formula; space group; theory; heat capacity per unit mass at constant volume and 298 K [J/g·K]
melanothallite (Cu₂OCl₂); -; r2SCAN; 0.509
LiCaAlF6; P-31c; r2SCAN; 0.950
NiVO₃; P1̄, #2; r²SCAN+U; 0.591
Sr₂Cu₂CoO₂S₂; I4/mmm, #139; r2SCAN; 0.445
Pb₂CdO₂Cl₂; C2/m, #12; r²SCAN+rVV10; 0.252
Sr2CrO4Cl; Pbcm; r²SCAN+U; 0.493
Rb₂Tl₂PdO₆; C2/m, #12; r2SCAN; 0.294
SrLaAgS₃; P2₁/m, #11; r²SCAN+rVV10; 0.328
As2SeS2; P21/c; r²SCAN+rVV10; 0.391
MgCN₂; R3̄m, #166; r2SCAN; 0.991
Li₂CeMgSe₄; P2/m, #10; r2SCAN; 0.385
NaLiNi(PO₄)F; P2₁/c, #14; r²SCAN+U; 0.794
luzonite-type InGa₃N₄; -; r2SCAN; 0.380
HgFe(SCN)₄; I4̄, #82; r2SCAN; 0.533
Cu₂GeO₃; Cc, #9; r2SCAN; 0.480
ZnBeTe2; Pmn21; r²SCAN+rVV10; 0.272